Computed values

| crystal | symmetry | system | method | remark | net p spin on the atom (in its PAW sphere) [electrons] |
|---|---|---|---|---|---|
| HfZrO4 | Pc | Si replacing Hf next to a H interstitial defect, polar orthorhombic phase, Hf and Zr in alternate (001) planes, charge 0, spin 1/2, about C1 symmetry, nucleus: O with 1 Si at 1.64 Å, 1 Hf at 2.12 Å and 1 Zr at 2.26 Å, 1.64 Å from the atom with the most spin | HSE06 hybrid DFT | this charge is never the stable one | 0.024 |
| wurtzite AlN | - | Os replacing Al, charge +3, spin 1, about C3v symmetry, nucleus: N with 4 Al at 1.87 to 1.98 Å, 2.91 Å from the atom with the most spin | HSE06 hybrid DFT | - | -0.006 |
| tetragonal SrTiO3 | I4/mcm | F on O's site next to Mg on Ti's site, charge 0, spin 1/2, on the O site with 4 Sr and 2 Ti at a mean 2.49 Å, about C1 symmetry, nucleus: O with 2 Ti at 1.92 to 2.07 Å and 2 Sr at 2.62 to 2.72 Å, 2.57 Å from the atom with the most spin | HSE06 hybrid DFT | this charge is never the stable one; some of the distortion may be the host's own | 0.127 |
| alpha-Al2O3 | R-3c | Y on Al's site next to Y on Al's site, charge +2, spin 1, about C1 symmetry, nucleus: O with 3 Al at 1.89 to 2.01 Å and 1 Y at 2.52 Å, 7.33 Å from the atom with the most spin | HSE06 hybrid DFT | - | 0.511 |